DFT results

| Crystal | Case | Theory | Remark | Result |
|---|---|---|---|---|
| the gas-phase reaction Zn(OEt)2 + HF → ZnF(OEt) + EtOH | - | ωB97M-V//PBE0-D3(BJ) | not checked against measurements | reaction enthalpy ΔH_r at T = 298 K -34.0 kJ mol⁻¹; ΔG_r at 298 K and 1 bar -43 kJ mol⁻¹; ΔG_r at 500 K and 1 bar -51 kJ mol⁻¹; ΔG_r at 700 K and 1 bar -59 kJ mol⁻¹ |
| the gas-phase reaction CH3Cl → CH3 + Cl | - | PBE0-D3(BJ) | - | reaction enthalpy Δ_rH at T = 298 K 348.9 kJ mol⁻¹; ΔS at 298 K and 1 bar 126 J/(mol K) |
| gas-phase reaction Sc(NiPr2)3 → Sc(NHiPr)(NiPr2)2 + propene | - | ωB97M-V//PBE0-D3(BJ) | not checked against measurements | reaction enthalpy ΔH_r at T = 298 K 68.3 kJ mol⁻¹; ΔG_r at 298 K and 1 bar 5 kJ mol⁻¹; ΔG_r at 500 K and 1 bar -38 kJ mol⁻¹; ΔG_r at 700 K and 1 bar -79 kJ mol⁻¹ |
| gas-phase reaction Ru(Me-amd)3 + H2O → Ru(OH)(Me-amd)2 + HMe-amd | Me-amd: N,N'-dimethylacetamidinato | ωB97M-V//PBE0-D3(BJ) | not checked against measurements | reaction enthalpy ΔH_r at T = 298 K 98.3 kJ mol⁻¹; ΔG_r at 298 K and 1 bar 84 kJ mol⁻¹; ΔG_r at 500 K and 1 bar 71 kJ mol⁻¹; ΔG_r at 700 K and 1 bar 57 kJ mol⁻¹ |
| gas-phase reaction Si(OCH3)3(CH2CH2CH3) + Si(O)(OSiH3)3 → Si(OCH3)3(CH2CHCH3) + Si(OH)(OSiH3)3 | second reactant: a molecular model of a non-bridging oxygen, which is an Si-O radical; surface modeled: silica | ωB97M-V//ωB97X-D3(BJ) | not checked against measurements | enthalpy change of the reaction at 298 K -108.5 kJ mol⁻¹; reaction Gibbs energy Δ_rG at 100 °C and 1 bar -110.6 kJ mol⁻¹; reaction Gibbs energy Δ_rG at 200 °C and 1 bar -111.7 kJ mol⁻¹; reaction Gibbs energy Δ_rG at 300 °C and 1 bar -113.0 kJ mol⁻¹; reaction Gibbs energy Δ_rG at 400 °C and 1 bar -114.6 kJ mol⁻¹ |
| gas-phase ligand exchange Ru(EtCp)(dmpd) + Al(CH3)3 → Ru(EtCp)(CH3) + Al(dmpd)(CH3)2 | dmpd: 2,4-dimethylpentadienyl | ωB97M-V//ωB97X-D3(BJ) | not checked against measurements | enthalpy change of the reaction at 298 K 260.0 kJ mol⁻¹; reaction Gibbs energy Δ_rG at 100 °C and 1 bar 243.9 kJ mol⁻¹; reaction Gibbs energy Δ_rG at 200 °C and 1 bar 239.0 kJ mol⁻¹; reaction Gibbs energy Δ_rG at 300 °C and 1 bar 233.8 kJ mol⁻¹; reaction Gibbs energy Δ_rG at 400 °C and 1 bar 228.5 kJ mol⁻¹ |
| gas-phase reaction cyclo[C(CHCH2)CHCHCHCHCH] → cyclo[C(CCH2)CHCHCHCHCH] + H | - | r²SCAN-D4//PBE0-D3(BJ) | - | reaction enthalpy Δ_rH at T = 298 K 402.0 kJ mol⁻¹ |
| vapor-phase SiH2 insertion into a bond of B(CH3)3 producing CH3B(CH3)SiH2CH3 | - | ωB97M-V//ωB97X-D3(BJ) | - | enthalpy change of the reaction at 298 K -187.1 kJ mol⁻¹; reaction Gibbs energy Δ_rG at 100 °C and 1 bar -134.9 kJ mol⁻¹; reaction Gibbs energy Δ_rG at 200 °C and 1 bar -121.2 kJ mol⁻¹; reaction Gibbs energy Δ_rG at 300 °C and 1 bar -107.6 kJ mol⁻¹; reaction Gibbs energy Δ_rG at 400 °C and 1 bar -94.3 kJ mol⁻¹ |
| gas-phase reaction GeMe3(NHtBu) → GeMe3(NH2) + Me2C=CH2 | - | CCSD(T)//PBE0-D3(BJ) | not checked against measurements | reaction enthalpy ΔH_r at T = 298 K 61.7 kJ mol⁻¹ |
| gas-phase reaction Ti(C5Me5)(OtBu)3 → Ti(C5Me5)(OH)(OtBu)2 + Me2C=CH2 | - | r²SCAN-D4//PBE0-D3(BJ) | not checked against measurements | reaction enthalpy ΔH_r at T = 298 K 66.1 kJ mol⁻¹ |
| the gas-phase reaction Ti(NMe2)4 + H2S → Ti(NMe2)3(SH) + HNMe2 | - | PBE0-D3(BJ) | not checked against measurements | reaction enthalpy ΔH_r at T = 298 K -39.6 kJ mol⁻¹; reaction entropy change at 298 K, 1 bar 25 J/(mol K) |
| the gas-phase insertion MoH2Cp2 + SiF2 → MoH(SiHF2)Cp2 | - | PBE0-D3(BJ)//ωB97X-D3(BJ) | the same calculation in ωB97M-V missed its lab check on transition metals' reaction enthalpies | enthalpy change of the reaction at 298 K -209.7 kJ mol⁻¹ |